H adatom on the Ru(0001) surface with an initial C2H5 areal density of 5.9 nm⁻², slab area 1.02 × 10⁻¹⁴ cm² per cell | rev-vdW-DF2 | shortest bond from adsorbate H to surface Ru 1.88 Å